Compound	Symmetry	Theory	Result
AgBi(CO3)2	C2/c	r2SCAN	clamped-ion dielectric permittivity ε(∞) 3.62; vibrational part of the static dielectric constant 12.8; n 1.90; birefringence magnitude 0.224; below-gap reflectance 0.097; electronic contribution to the polarizability 14.6 Å³ per formula unit
lithium ammonium monofluorophosphate	#14	HSE06	clamped-ion dielectric permittivity ε(∞) 2.28; n 1.51; birefringence magnitude 0.034; below-gap reflectance 0.041; electronic contribution to the polarizability 6.78 Å³ per formula unit